Simulation summary

With r2SCAN, we obtain for BaSrRu2O6 (space group Fm-3m) (-1.5% biaxial strain in the (111) plane) a net spin moment of 0.41 μ_B/atom.
Calculations on cubic Mo3Ni (space group #221) (using the Fe3Ni cell parameters) with PBE yield a net spin moment of 0.00 μ_B/atom.
With PBE, we obtain for monoclinic V9Fe3Ga4 (space group #6) a net spin moment of 0.00 μ_B/atom.
With PBE+U, we obtain for GdFeO3-type BiMnO3 a net spin moment of 0.80 μ_B/atom. In experiments on BiMnO3 (phase not stated), the saturation moment per atom is 0.72 μB (bulk, low temperature, per perovskite unit cell).
Calculations on trigonal Bi2MnGeTe5 (space group #156) with rev-vdW-DF2 yield a net spin moment of 0.56 μ_B/atom.
With r2SCAN, we obtain for L12 Fe3Pt ((001) plane strained biaxially by +1.2%) a net spin moment of 2.29 μ_B/atom. As measured, unstrained Fe3Pt (Cu3Au type, Pm-3m) has a saturation moment per atom of 2.24 μB (0 K, ordered state).
With LAK, we obtain for orthorhombic ordered MnP0.5As0.5 (space group #26) ((001) plane strained biaxially by +1.5%) a net spin moment of 1.24 μ_B/atom.
With PBE, we obtain for rhombohedral LaFeS3 (space group #160) (under 6 GPa) a net spin moment of 0.00 μ_B/atom.
Calculations on orthorhombic Fe7NiB4 (space group #38) (under 2.5 GPa) with optB86b-vdW yield a net spin moment of 1.06 μ_B/atom.
With LDA, we obtain for orthorhombic VNbO4 (space group #65) a net spin moment of 0.28 μ_B/atom.
Calculations on trigonal Mn2CoF9 (space group #164) with PBE+U yield a net spin moment of 1.00 μ_B/atom.
With SCAN, we obtain for NiWO4 (space group P2/c) (spins ferromagnetic) a net spin moment of 0.33 μ_B/atom.
Calculations on orthorhombic MnCoPdNi (space group #25) with PBE yield a net spin moment of 1.60 μ_B/atom.
Calculations on tetragonal Sr3FeWO7 (space group #107) with TPSS yield a net spin moment of 0.31 μ_B/atom.
Calculations on cubic MoFe2Al (space group #225) with WC (remark: not the ground state) yield a net spin moment of 0.20 μ_B/atom.
With PBEsol, we obtain for RuCoNi2 (space group R3m) a net spin moment of 0.49 μ_B/atom.
Calculations on monoclinic TiPtTe4 (space group #10) with r2SCAN yield a net spin moment of 0.04 μ_B/atom.
With PBE+D3(BJ), we obtain for hexagonal WReSe4 (space group #187) a net spin moment of 0.02 μ_B/atom.
Calculations on ZrFe6Ge6 (space group P6/mmm) with LDA yield a net spin moment of 0.64 μ_B/atom.
Calculations on NbMoCo6 (space group P-6m2) with LAK (remark: doubtful) yield a net spin moment of 0.49 μ_B/atom.
With PBE, we obtain for Fe6Sn4C (space group P63/mmc) a net spin moment of 0.00 μ_B/atom.
With r2SCAN, we obtain for tetragonal Ca2MnO4 (space group #142) a net spin moment of 0.00 μ_B/atom.
With PBEsol, we obtain for NiZn5O6 (space group P3m1) a net spin moment of 0.17 μ_B/atom.
Calculations on monoclinic BaCoGe2O6 (space group #15) with PBE+U yield a net spin moment of 0.00 μ_B/atom.